Computed values

At the r2SCAN+SOC level, InAuZr(112̄0) surface (#194) (7.2 Å thick film) shows an average DOS within approximately ±0.2 eV of the Fermi level of 0.900 states/eV per atom.

At the r2SCAN level, ZnCaBa(100) surface (#129) (9.6 Å thick film) (remark: doubtful) shows an average DOS within approximately ±0.2 eV of the Fermi level of 1.006 states/eV per atom.

According to HSE06, NiCo₃(001) surface (#59) (12.8 Å thick film) (remark: doubtful: the run may have ended in a false, metastable or unconverged electronic or spin state) has an average DOS within approximately ±0.2 eV of the Fermi level of 0.230 states/eV per atom, a spin polarisation of the electronic states near the Fermi level of -0.88 % and a maximum local spin moment of 2.129 Bohr magnetons.

At the r2SCAN+SOC level, the (10-10) surface of Zr3Rh2AuAl3 (P-62m) (12.5 Å film) shows an average DOS within approximately ±0.2 eV of the Fermi level of 0.575 states/eV per atom.

At the HSE06 level, ZrCo₂Ge₂ (#139) shows an average DOS within approximately ±0.2 eV of the Fermi level of 0.339 states/eV per atom.

At the r2SCAN+rVV10 level, the (110) surface of Ni3AgAl4 (P4/mmm) (6.1 Å film) (remark: doubtful) shows an average DOS within approximately ±0.2 eV of the Fermi level of 0.416 states/eV per atom.

According to LDA (VWN), a (111) film of Ir3Rh (about 9 Å thick, with Zr for the outermost Rh) (remark: doubtful) has an average DOS within approximately ±0.2 eV of the Fermi level of 0.903 states/eV per atom.

At the OFR2 level, Al2C (P-3m1) shows an average DOS within approximately ±0.2 eV of the Fermi level of 0.145 states/eV per atom.